Compound & System & Theory & Remark & C_Q(¹⁷O) [MHz] & EFG asymmetry parameter η \\
\hline
a-InGaZnO$_{4}$ model prepared by cooling at 270 K/ps & O atom (bonded to 2 Ga and 2 Zn; 2.70 Å from the defect) at an O vacancy holding one H (charge +1; as H on metal; the missing O was bonded to 1 In and 3 Zn; nearest metals Zn at 1.9 Å, Zn at 1.9 Å, Zn at 2.3 Å, In at 2.4 Å and Ga at 3.6 Å) & r2SCAN & such values missed their lab check; a learned potential made the glass & -2.57 & 0.77 \\